First-principles data

Calculations on C18H5F5 in P-1 with r2SCAN+rVV10 yield a C–H nearest-neighbor distance of 1.08 angstrom, a nearest-neighbour spacing d(C–C) of 1.22 angstrom and a C–F nearest-neighbor distance of 1.32 angstrom.